Computed values

crystal	symmetry	system	method	result
tungsten molybdenum silicide (W₃MoSi₈)	Cmmm	(010) surface plane, 3.9 Å slab	r2SCAN	D(E) averaged from about 0.2 eV below to about 0.2 eV above EF 1.029 states/eV per atom
rock-salt scandium monosulfide	Fm3̄m	-	PBEsol	D(E) averaged from about 0.2 eV below to about 0.2 eV above EF 0.504 states/eV per atom; ⟨vF⟩ 7.551 10⁵ m/s